Simulation summary

| compound | space group | system | theory | remark | isotropic ⁷³Ge hyperfine constant [MHz] | ⁷³Ge axial hyperfine parameter b (defined by A∥ = a + 2b) [MHz] |
|---|---|---|---|---|---|---|
| zinc-blende SiGe | F-43m | Ag on Si's site, an ordered alloy, charge +1, spin 1, about Cs symmetry, nucleus: Ge with 3 Si at 2.37 to 2.40 Å and 1 Ag at 2.53 Å, 4.16 Å from the atom with the most spin, mean of 2 alike | PBEsol on HSE06 geometries | the isotropic part lacks core polarization | -12.5 | -4.66 |
| diamond-cubic germanium | Fd-3m | antimony–vacancy pair (E center) (SbGe–VGe), at the measured lattice, charge 0, spin 1/2, about Cs symmetry, nucleus: Ge with 3 Ge at 2.45 Å and 1 Sb at 2.66 Å, 6.06 Å from the atom with the most spin | r2SCAN on HSE06 geometries | the isotropic part lacks core polarization | -15.1 | -1.79 |